## vacant oxygen site near the boundary between the Al2O3 overlayer and indium-terminated InP(001), 3.5 Å into the amorphous Al2O3 from interface 1, the upper cation-terminated (001) face of InP against Al2O3, at a site bonded to 3 Al
TASK results
remark: one site in one model; a metastable level in HSE06; the same calculation in HSE06 missed its lab check
+1/0 CTL relative to the InP VBM: 0.73 eV

## an O vacancy near the interface of HfO2 on In-terminated InP(001), 2.1 Å into the amorphous HfO2 from interface 1, the upper cation-terminated (001) face of InP against HfO2, at a site bonded to 3 Hf
HISS results
remark: one site in one model; one charge is only metastable; includes a wider rearrangement of the stack; the carrier is trapped on other atoms nearby; not converged with the cell's size; a lower structure may be missing; the same calculation in HSE06 missed its lab check
+2/0 CTL relative to the InP VBM: 2.72 eV

## In_P defect close to the pseudomorphic In0.5Ga0.5As-on-InP(001) interface, 8.1 Å into the InP from interface 1, at a site bonded to 4 In
HSE06 results
remark: one site in one model; this method missed its lab check
0/-1 CTL relative to the InP VBM: 0.93 eV
trap level (0/-1) below EC of InP: 0.39 eV